Calculated properties

1. C15 ZrIr2: GGA-PBEsol DOS within ~0.4 eV of EF 0.932 states/eV per atom
2. GaBP2O8 (P-4), (1,1) superlattice: SevenNet-0+D3(BJ) (machine-learned potential) average volume per atom 12.3 Å3/atom
3. CrPI, freestanding sheet: HSE maximum site-projected spin moment 2.996 μB
4. VS2, freestanding sheet, 180°-twisted bilayer, S-on-V stacking: LDA (remark: doubtful) adhesion energy between the two layers 0.398 J/m²
5. Ag2CuIn (Pmm2): MS2 DOS within ~0.4 eV of EF 0.292 states/eV per atom
6. ZrS2, sheet, two layers, parallel, S over a deeper S: optB88-vdW calculated electronic band gap 1.11 eV
7. CoNiTe4 (P-3m1), 2 + 2 superlattice: GGA-PBEsol density ρ 8.013 g/cc, mean nearest-neighbour distance 2.539 Å, lattice parameter a 3.789 Å, lattice parameter c 20.94 Å, mean separation ⟨d⟩ between nickel and its 6 closest neighbors 2.549 Å, mean separation ⟨d⟩ between cobalt and its 6 closest neighbors 2.531 Å
8. PtCoSi2 (Pmc21): r²SCAN (remark: doubtful: it includes the strain energy of another functional's geometry) enthalpy of formation -0.59 eV/atom
9. PbBrCl (Cmmm), (1,1) superlattice: LDA (VWN) harmonic average of the effective mass of holes over crystal directions 1.121 m0
10. YAgSn (P63mc): GGA-PBE enthalpy of formation -0.62 eV/atom
11. BaSrPt2Al2 (Pmm2), 1 + 1 superlattice: GGA-PBEsol average volume per atom 25.5 Å3/atom
12. Hf2GeSiO8 (Cmmm): MACE-MPA-0 (machine-learned potential) average volume per atom 10.7 Å3/atom
13. B2S2Te, freestanding sheet, bilayer, 180° twist, S on top of S: revPBE+D3(BJ) DOS within ~0.2 eV of EF 0.283 states/eV per atom
14. Pd2AgSn (Fm-3m): r²SCAN DOS within ~0.4 eV of EF 0.356 states/eV per atom
15. A15 Nb3Ga: GGA-PBE DOS within ~0.4 eV of EF 1.306 states/eV per atom
16. Li2ClBr (Pmc21): GGA-PBEsol density ρ 2.414 g/cc, mean nearest-neighbour distance 2.394 Å, lattice parameter a 4.016 Å, b 6.940 Å, lattice parameter c 6.380 Å, mean separation ⟨d⟩ between lithium and its 4 closest neighbors 2.438 Å